## Pt₂Cu₃ (No. 6), neutral vacant Pt site (site 1 of 4), 30-site supercell
HSE06 results
density of states within about 0.4 eV of the Fermi energy: 0.332 states/eV per atom

## Sr5Au2Sn5 (C2/m), neutral Sr-on-Sn antisite (8-fold site), 36-atom cell
r²SCAN results
remark: doubtful: a label or description may not fit the structure that was computed
average outward displacement of the defect's nearest neighbors: 0.080 angstrom
largest displacement of a host atom: 0.510 angstrom

## AgCuIn₂Se₄ (100) (No. 121), 8.9 Å slab
HSEsol results
CBM depth below vacuum: 5.19 eV

## Ni2AuZn, (100) film, about 8 Å thick (on the ordered crystal's own axes), with Ag for the outermost Au
HSE06 results
remark: doubtful: the cells may be in different spin or electronic states, so their differences needn't come from the stated change
work function: 4.25 eV

## Hf3Cu4Si2 (P-62m), neutral Cu vacancy (9-fold site), 27-atom cell
r²SCAN results
average outward displacement of the defect's nearest neighbors: -0.078 angstrom
largest displacement of a host atom: 0.248 angstrom

## Sr₂RuZnO₆ (No. 87), neutral vacant O site (6-fold site), 40-site supercell
r²SCAN results
average outward displacement of the defect's nearest neighbors: 0.128 angstrom
largest displacement of a host atom: 0.232 angstrom

## Ba₂SnBi₂ (No. 36)
r²SCAN results
formation energy: -0.87 eV atom⁻¹

## SrAu₂Zn₂ (100) (No. 139), 4.2 Å slab
HSE06 results
computed band gap E_g: 0.00 eV

## CuMnRhSe₄ (No. 74), Sb substituting for Se (next to 1 Cu, 2 Mn and 1 Rh), 1 out of 16
r2SCAN-L results
remark: not the ground state; doubtful: it includes the strain energy of another functional's geometry
substitution energy E_sub: 1.04 eV

## Zr₄SnC₂Sb (112̄0) (No. 187), 5.1 Å slab
r²SCAN results
computed band gap E_g: 0.00 eV

## Sr₂CaRuO₆ (No. 14)
LDA results
density of states within about 0.4 eV of the Fermi energy: 0.489 states/eV per atom
spin polarization near E_F: 35.15 %
largest atomic spin magnetic moment: 0.966 μ_B

## MgCu₂V₂O₈ (No. 12), F substituting for O (next to 2 Cu and 1 V), 1 out of 16
HSE03 results
remark: not the ground state
cell spin magnetic moment: 3 μ_B
largest atomic spin magnetic moment: 0.738 μ_B

## In₂GaSe₃ (No. 12), neutral vacant In site (next to 1 In and 3 Se), 36-atom cell, chemical potentials of the pure elements
r2SCAN+D3(BJ) results
formation energy E_f: 3.34 eV

## Si5C3 (P3m1), (11-20) surface, 6.3 Å film
MS-PBEl results
remark: doubtful: it includes the strain energy of another functional's geometry
surface formation energy: 1.43 J/m2

## Sc₆BSe₅ (No. 12), Br substituting for Se (site 3 of 3), 1 out of 15
SCAN+rVV10 results
remark: doubtful: it includes the strain energy of another functional's geometry
substitution energy E_sub: 1.09 eV

## NaTmS₂ (No. 166), Zr substituting for Tm, 25% Zr substitution
LDA results
density of states within about 0.4 eV of the Fermi energy: 1.677 states/eV per atom
spin polarization near E_F: -97.78 %
cell spin magnetic moment: 5 μ_B
largest atomic spin magnetic moment: 1.542 μ_B